Simulation summary

[SevenNet-0+D3(BJ) (machine-learned potential)] Mg3Cd2ZnSe6 (P1), Cm chemical order, 50% hetero-pairs: energy relative to the Cm order with 40% unlike pairs = -3.013 meV/atom